Calculated properties

reaction Ru(CH3NC(CH3)NCH2)(Me-amd)(CO)2* → Ru(Me-amd)(CO)2* + CH3NC(CH3)NCH2* on Ru/Si-terminated CsCl-type RuSi(110), Me-amd: N,N'-dimethylacetamidinate / harmonic transition-state theory on RPBE//rev-vdW-DF2 / log10 of the forward rate constant in s⁻¹ (200 °C): 4.2 / log10 of the forward rate constant in s⁻¹ (300 °C): 5.9 / log10 of the forward rate constant in s⁻¹ (400 °C): 7.1 / log10 of the backward rate constant in s⁻¹ (300 °C, per site at unit coverages): -5.7